Simulation summary

When (Ga, Lu)-codoped w-AlN with Ga on 16.7% and Lu on 16.7% of cation sites (zero stress, single Al$_{32}$Ga$_{8}$Lu$_{8}$N$_{48}$ SQS, homogeneous polarization switching via the nonpolar h-BN-like phase) is calculated with PBEsol (remark: the same calculation in r2SCAN+rVV10 missed its lab check; real films switch at far lower fields), the forward intrinsic coercive field (maximum-slope estimate from the switching path) is 23.7 MV/cm and the intrinsic switching field from the maximum slope of the energy path, backward is 23.9 MV/cm.
We ran LDA on polar orthorhombic (Pca21) HfO2 with Lu on 6.25% of the cation sites and compensating vacancies on 1.56% of the O sites ((111) film at -2% biaxial strain, one quasi-random Hf30Lu2O63 cell, uniform polarization reversal with the polar and spacer layers swapping roles) (remark: the same calculation in r2SCAN+rVV10 missed its lab check; real films switch at far lower fields) and found that its forward intrinsic coercive field (maximum-slope estimate from the switching path) is 12.1 MV/cm and its intrinsic switching field from the maximum slope of the energy path, backward is 10.6 MV/cm.
When polar orthorhombic (Pca21) HfO2 with Sc on 12.5% of the cation sites and W on 6.25% of the cation sites (stress-free, one quasi-random Hf26Sc4W2O64 cell, uniform polarization reversal with the polar and spacer layers swapping roles) is calculated with r2SCAN+rVV10 (remark: this method missed its lab check; another path to the same state is lower; real films switch at far lower fields), the forward intrinsic coercive field (maximum-slope estimate from the switching path) is 11.5 MV/cm and the intrinsic switching field from the maximum slope of the energy path, backward is 14.4 MV/cm.
When polar orthorhombic (Pca21) HfO$_{2}$ with S on 3.12% of the anion sites (free of stress, Hf$_{32}$O$_{62}$S$_{2}$ per cell, coherent 180° polarization switching through the tetragonal (t) phase) is calculated with LDA (remark: the same calculation in r2SCAN+rVV10 missed its lab check; the tetragonal structure is distorted; real films switch at far lower fields), the forward intrinsic coercive field (maximum-slope estimate from the switching path) is 21.2 MV/cm and the intrinsic switching field from the maximum slope of the energy path, backward is 22.4 MV/cm.
When (Mg, Zr)-codoped w-AlN with Mg on 16.7% and Zr on 16.7% of cation sites ((0001) film with ε$_{xx}$ = ε$_{yy}$ = -3% in the film plane, one Al$_{32}$Mg$_{8}$Zr$_{8}$N$_{48}$ SQS supercell, all dipoles reversed together via the layered hexagonal structure) is calculated with LDA (remark: the same calculation in r2SCAN+rVV10 missed its lab check; real films switch at far lower fields), the forward intrinsic coercive field (maximum-slope estimate from the switching path) is 35.7 MV/cm and the intrinsic switching field from the maximum slope of the energy path, backward is 34.9 MV/cm.
We ran LDA on polar orthorhombic (Pca21) HfO$_{2}$ with Sr on 3.12% of the cation sites and Mo on 3.12% of the cation sites (zero external stress, single Hf$_{30}$SrMoO$_{64}$ SQS cell, concerted ferroelectric switching via tetragonal geometry) (remark: the same calculation in r2SCAN+rVV10 missed its lab check; real films switch at far lower fields) and found that its forward intrinsic coercive field (maximum-slope estimate from the switching path) is 14.0 MV/cm and its intrinsic switching field from the maximum slope of the energy path, backward is 13.5 MV/cm.
When wurtzite AlN with Mg on 8.33% of the cation sites and Zr on 8.33% of the cation sites ((0001) film at -2% biaxial strain, one quasi-random Al40Mg4Zr4N48 cell, uniform polarization reversal through the layered hexagonal structure) is calculated with r2SCAN+rVV10 (remark: this method missed its lab check; real films switch at far lower fields), the forward intrinsic coercive field (maximum-slope estimate from the switching path) is 38.2 MV/cm and the intrinsic switching field from the maximum slope of the energy path, backward is 37.8 MV/cm.
We ran r²SCAN on Pca2_1 ZrO$_{2}$:Mg with 3.12% Mg on the cation sublattice and 1.56% compensating plus 1.56% uncompensated V_O on the O sublattice (zero external stress, single Zr$_{31}$MgO$_{62}$ SQS cell, concerted ferroelectric switching via tetragonal geometry) (remark: the same calculation in r2SCAN+rVV10 missed its lab check; real films switch at far lower fields) and found that its forward intrinsic coercive field (maximum-slope estimate from the switching path) is 8.6 MV/cm and its intrinsic switching field from the maximum slope of the energy path, backward is 6.8 MV/cm.
We ran PBEsol on polar orthorhombic (Pca21) ZrO2 with Si on 3.12% of the cation sites and Ce on 3.12% of the cation sites (stress-free, one quasi-random Zr30SiCeO64 cell, uniform polarization reversal with oxygen crossing the cation planes, through Pbcm) (remark: the same calculation in r2SCAN+rVV10 missed its lab check; real films switch at far lower fields) and found that its forward intrinsic coercive field (maximum-slope estimate from the switching path) is 15.5 MV/cm and its intrinsic switching field from the maximum slope of the energy path, backward is 15.8 MV/cm.
When (Mg, Hf)-codoped w-AlN with Mg on 16.7% and Hf on 16.7% of cation sites ((0001) film with ε$_{xx}$ = ε$_{yy}$ = 0% in the film plane, one Al$_{32}$Mg$_{8}$Hf$_{8}$N$_{48}$ SQS supercell, all dipoles reversed together via the layered hexagonal structure) is calculated with r2SCAN+rVV10 (remark: this method missed its lab check; real films switch at far lower fields), the forward intrinsic coercive field (maximum-slope estimate from the switching path) is 24.0 MV/cm and the intrinsic switching field from the maximum slope of the energy path, backward is 23.6 MV/cm.
We ran LDA on polar orthorhombic (Pca21) ZrO$_{2}$ with Zn on 6.25% of the cation sites and W on 6.25% of the cation sites (unstressed, one Zr$_{28}$Zn$_{2}$W$_{2}$O$_{64}$ SQS, uniform polarization inversion, SA-type oxygen displacement across the cation planes, Pbcm structure on the path) (remark: the same calculation in r2SCAN+rVV10 missed its lab check; real films switch at far lower fields) and found that its forward intrinsic coercive field (maximum-slope estimate from the switching path) is 13.6 MV/cm and its intrinsic switching field from the maximum slope of the energy path, backward is 12.6 MV/cm.
We ran r²SCAN on Pca2_1 HfO$_{2}$:Sr with 3.12% Sr on the cation sublattice and 1.56% compensating plus 1.56% uncompensated V_O on the O sublattice (unstressed, one Hf$_{31}$SrO$_{62}$ SQS, uniform polarization inversion, SA-type oxygen displacement across the cation planes, Pbcm structure on the path) (remark: the same calculation in r2SCAN+rVV10 missed its lab check; real films switch at far lower fields) and found that its forward intrinsic coercive field (maximum-slope estimate from the switching path) is 19.1 MV/cm and its intrinsic switching field from the maximum slope of the energy path, backward is 19.3 MV/cm.
When polar orthorhombic (Pca21) ZrO$_{2}$ with Sc on 3.12% of the cation sites and V on 3.12% of the cation sites (zero external stress, single Zr$_{30}$ScVO$_{64}$ SQS cell, concerted ferroelectric switching via tetragonal geometry) is calculated with r2SCAN+rVV10 (remark: this method missed its lab check; probably an upper bound; real films switch at far lower fields), the forward intrinsic coercive field (maximum-slope estimate from the switching path) is 8.7 MV/cm and the intrinsic switching field from the maximum slope of the energy path, backward is 8.6 MV/cm.
When the polar Pca2₁ phase of HfO$_{2}$ with 6.25 cat.% Ti ((001)-oriented film at +2% epitaxial strain, biaxial, one Hf$_{30}$Ti$_{2}$O$_{64}$ special quasirandom structure, uniform switching through the Pbcm phase, oxygen ions passing through the cation planes) is calculated with r2SCAN+rVV10 (remark: this method missed its lab check; real films switch at far lower fields), the forward intrinsic coercive field (maximum-slope estimate from the switching path) is 16.2 MV/cm and the intrinsic switching field from the maximum slope of the energy path, backward is 16.2 MV/cm.
When polar orthorhombic (Pca21) HfO2 with Ca on 6.25% of the cation sites and Nb on 12.5% of the cation sites (stress-free, one quasi-random Hf26Nb4Ca2O64 cell, uniform polarization reversal with oxygen crossing the cation planes, through Pbcm) is calculated with r²SCAN (remark: the same calculation in r2SCAN+rVV10 missed its lab check; real films switch at far lower fields), the forward intrinsic coercive field (maximum-slope estimate from the switching path) is 17.6 MV/cm and the intrinsic switching field from the maximum slope of the energy path, backward is 21.1 MV/cm.
When cation–anion codoped Pca2₁ HfO$_{2}$ (Y on 3.12% of cation sites, H on 1.56% of anion sites) (unstressed, one Hf$_{31}$YO$_{63}$H SQS, uniform polarization inversion, SA-type oxygen displacement across the cation planes, Pbcm structure on the path) is calculated with PBEsol (remark: the same calculation in r2SCAN+rVV10 missed its lab check; real films switch at far lower fields), the forward intrinsic coercive field (maximum-slope estimate from the switching path) is 17.5 MV/cm and the intrinsic switching field from the maximum slope of the energy path, backward is 17.6 MV/cm.